Calculated properties

Compound	System	Theory	Remark	⁷¹Ga quadrupolar coupling constant C_Q [MHz]
low-density a-InGaZnO4 model with ρ = 5.53 g·cm⁻³	Ga atom (bonded to 4 O; 3.53 Å from the defect) at an O vacancy holding one H (charge +1; as H on metal; the missing O was bonded to 1 In and 2 Ga; nearest metals Ga at 1.7 Å, In at 2.2 Å, Ga at 2.5 Å, Zn at 3.0 Å and Ga at 3.5 Å)	HSE06 on r²SCAN geometries	such values missed their lab check; a learned potential made the glass	12.7